Calculated properties

According to r2SCAN, Ni7Ge3 (C2/m) has a bulk modulus of 192 GPa.
At the r2SCAN level, Pd5V (Cmmm) shows a bulk modulus of 183 GPa.
At the r2SCAN level, LaAl8 (I4/mmm) shows a bulk modulus of 66 GPa.
At the r2SCAN+rVV10 level, C22H28N2O4 (P-1) shows a bulk modulus of 14 GPa.
According to r2SCAN, GaCr (R-3m) has a bulk modulus of 89 GPa.
According to r2SCAN, AlSc2F9 (P-3m1) has a bulk modulus of 109 GPa.
At the r2SCAN+rVV10 level, Ta2ZrTe6 (C2/m) shows a bulk modulus of 32 GPa.
At the r2SCAN level, Zn3PdRh2Zr3 (P-62m) shows a bulk modulus of 148 GPa.
According to r2SCAN, RuScCaO6 (P-31c) has a bulk modulus of 101 GPa.
According to r2SCAN, RuBa3O6 (P21/c) has a bulk modulus of 96 GPa.
According to r2SCAN, AlZn8Mg3 (R3m) has a bulk modulus of 76 GPa.
At the r2SCAN+U level, Mn3Ca4SbO12 (P-1) shows a bulk modulus of 176 GPa.
According to r2SCAN, IrNiHfMg (F-43m) has a bulk modulus of 167 GPa.
According to r2SCAN, AgCoY (Cmcm) has a bulk modulus of 73 GPa.
At the r2SCAN level, GaRh4La2Sb3 (P-4m2) shows a bulk modulus of 125 GPa.
At the r2SCAN level, InZnPS (R3m) shows a bulk modulus of 69 GPa.
At the r2SCAN level, Ag3YSe3 (R-3) shows a bulk modulus of 46 GPa.
At the r2SCAN+rVV10 level, C12H14Cl4N4O2Pt (P-1) shows a bulk modulus of 19 GPa.
According to r2SCAN+U, Bi2MnCrO6 (P1) has a bulk modulus of 116 GPa.
At the r2SCAN+rVV10 level, BiK3P2S8 (P212121) shows a bulk modulus of 20 GPa.
According to r2SCAN, MoV2Si6 (C222) has a bulk modulus of 197 GPa.
According to r2SCAN, InTiHfN (P-3m1) has a bulk modulus of 151 GPa.
According to r2SCAN, Pt5FeP (P4/mmm) has a bulk modulus of 241 GPa.
At the r2SCAN level, ZnAuTi4C2 (P-6m2) shows a bulk modulus of 149 GPa.